First-principles data

At the r2SCAN+rVV10//rev-vdW-DF2 level, the dissociation step *Mo(C6H6)2 → *Mo(C6H6) + *C6H6 on the (110) facet of Mo (remark: this method puts whole depositions too far uphill) shows a reaction energy with each species adsorbed separately of -3.64 eV.